Computed values

formula	system	functional	remark	defect-induced band shift relative to the Fermi level in cation plane 7 [eV]	defect-induced band shift relative to the Fermi level in cation plane 8 [eV]
w-Al0.67Sc0.33N(0001) capacitor (Pt(111) electrodes, shorted, V = 0)	8 cation planes thick, ordered alloy with zigzag chains of the rarer cation, fcc Pt strained to fit the film, abrupt single-domain model, polarized from bottom to top, with one N vacancy in the layer of cation plane 7 from the bottom, one per 55 Å², neutral cell, planes counted from the interface that the polarization points away from	r2SCAN+rVV10	not checked against measurements	-0.67	-0.26
WSi2(110)/wz-AlN(0001)/WSi2(110) stack in short circuit	8 cation planes thick, tetragonal WSi2 strained to fit the film, abrupt single-domain model, polarized from bottom to top, with one N moved from the film's outermost layer into the electrode at the bottom interface, one per 75 Å², neutral cell, planes counted from the interface that the polarization points away from	r2SCAN+rVV10	not checked against measurements; an electrode reconstructed	-0.04	-0.03